formula  space group  theory  bulk modulus [GPa]
RbLuSe2  R-3m  r2SCAN+rVV10  44
Ba2CoCl6  P21/c  r2SCAN+U+rVV10  40
LaRh  Cmcm  DFT-r2SCAN  80
SrRh2B2N  I4/mmm  DFT-r2SCAN  186